yuanjiangite (SnAu), (0001) in-plane biaxial strain of +1.2%
functional: PBEsol
remark: without LO-TO splitting
top zone-centre optical mode: 168 cm⁻¹